| formula | symmetry | system | measured | theory | result |
|---|---|---|---|---|---|
| Bi3ScO6 | Ia-3 | - | - | HSE06 hybrid DFT | calculated E_gap 3.26 eV |
| ordered ZnTe0.5Se0.5 | P-4m2, no. 115 | - | - | HSEsol | V/N 25.1 Å3/atom |
| Sr2Mg3H10 | C2/m, no. 12 | - | - | r2SCAN meta-GGA | mass per unit volume 2.50 g/cc; E_hull (compound itself excluded from the hull) 1 meV/atom; cohesive energy of the solid 2.58 eV per atom |
| MnFe3Al4 | P4/mmm | no spin | - | r2SCAN meta-GGA | ΔH_f -0.01 eV per atom |
| MnPdO4 | Cmmm, no. 65 | - | - | r2SCAN+U | V/N 9.9 Å3/atom |
| Fe5GaGe2 | I4/mmm, no. 139 | - | - | r2SCAN meta-GGA | ΔH_f 0.01 eV per atom |
| huntite (CaMg3(CO3)4) | - | - | density = 2.88 g/cm³ (huntite, 299 K, X-ray) | r2SCAN meta-GGA | mass per unit volume 2.89 g/cc; E_hull (compound itself excluded from the hull) 5 meV/atom; cohesive energy of the solid 5.85 eV per atom |
| Sr2O(CN2) | R-3m, no. 166 | - | - | diffusion Monte Carlo on cohesion (with LDA's fixed nodes, against r2SCAN) | DMC correction to the cohesive energy -0.05 eV per atom |